Computed values

bare α-quartz SiO$_2$(0001), dangling bonds closed as Si–O–Si bridges, etch step (*O)2SiF2 + HF(g) + NH3(g) → (*O)SiF3 + *OH + NH3(g) (HF breaking the Si-O back bond, with NH3 as the proton's relay; once the site has reacted with 2 HF), 1.44 nm² slab model; HSE06-D3(BJ)//r2SCAN+rVV10 (remark: r2SCAN+rVV10 missed its lab check on barriers; a barrierless path may exist; a higher saddle may lie on the way; the saddle covers only a later part of the step); forward barrier from the starting geometry of the path: 0.33 eV; E$_{TS}$ (relative to separated reactants): -0.94 eV